With PBEsol+SOC, we obtain for RuTiAl [I4mm] (+4.5% shear strain between [110] and [001]) a magnetic moment of 0.23 μB per atom.
Calculations on Zn$_{2}$HgS$_{3}$ [P6$_{3}$mc] with DFT (PBEsol) yield a formation energy of -0.59 eV per atom.